Cd3MgS2Te2 (Pmm2), +1.6% biaxial strain in the (100) plane, other dimensions held by DD-RSH-CAM -> calculated smallest direct gap 1.810 eV
As$_{2}$OSr$_{4}$ (I4mm) by MACE-MPA-0 (machine-learned potential) -> elastic constant C44 22.93 GPa, Poisson's ratio (Hill average) 0.251, longitudinal speed of sound in a polycrystal 4.442 km/s, transverse speed of sound in a polycrystal 2.560 km/s, elastic Debye temperature 279.1 K